Simulation summary

Within HSE06, silver at an interstitial site in HfSiO4 glass (site average) (remark: this method failed its lab check; a learned potential made the glass) is found to have an effective on-site correlation energy U at charge 0 of -0.51 eV.

Within r2SCAN, 197Au Mössbauer spectroscopy of Sr2Au6Al (space group #225) is found to have a gold quadrupole splitting Δ of -1.51 mm/s, an EFG tensor eigenvalue Vzz for Au of -14.2 ×10²¹ V/m² and an asymmetry parameter of the electric field gradient at Au of 0.00.